Simulation summary

1. Hg3ZnS4 (space group P-43m, cubic), hole carriers: HSE06 + spin-orbit coupling S at carrier concentration 1e+18 cm⁻³ and T = 900 K 703 μV K⁻¹, S at carrier concentration 1e+19 cm⁻³ and T = 900 K 540 μV K⁻¹, S at carrier concentration 1e+20 cm⁻³ and T = 900 K 343 μV K⁻¹, S at carrier concentration 1e+21 cm⁻³ and T = 900 K 159 μV K⁻¹
2. CTGS (Ca3Ga3TaSi2O14) (space group P321, trigonal), hole carriers: r2SCAN + spin-orbit coupling (remark: The holes are so heavy that they may hop rather than move in bands, which the calculation assumes) S at carrier concentration 1e+18 cm⁻³ and T = 900 K 882 μV K⁻¹, S at carrier concentration 1e+19 cm⁻³ and T = 900 K 684 μV K⁻¹, S at carrier concentration 1e+20 cm⁻³ and T = 900 K 486 μV K⁻¹, S at carrier concentration 1e+21 cm⁻³ and T = 900 K 286 μV K⁻¹
3. Ba2HoSbO6 (space group Fm-3m, cubic), hole carriers: HSE S at carrier concentration 1e+18 cm⁻³ and T = 900 K 845 μV K⁻¹, S at carrier concentration 1e+19 cm⁻³ and T = 900 K 647 μV K⁻¹, S at carrier concentration 1e+20 cm⁻³ and T = 900 K 449 μV K⁻¹, S at carrier concentration 1e+21 cm⁻³ and T = 900 K 250 μV K⁻¹
4. CsAsF6 (space group R-3), holes: r2SCAN + spin-orbit coupling (remark: The holes are so heavy that they may hop rather than move in bands, which the calculation assumes) S at carrier concentration 1e+18 cm⁻³ and T = 900 K 943 μV K⁻¹, S at carrier concentration 1e+19 cm⁻³ and T = 900 K 745 μV K⁻¹, S at carrier concentration 1e+20 cm⁻³ and T = 900 K 547 μV K⁻¹, S at carrier concentration 1e+21 cm⁻³ and T = 900 K 347 μV K⁻¹